First-principles data

When PtRu (No. 51) is calculated with hybrid DFT (HSE06), the E_f is 0.15 eV/atom.
We ran DFT (r2SCAN) on BiRb₄AsSb₄ (No. 42) and found that its E_f is -0.46 eV/atom.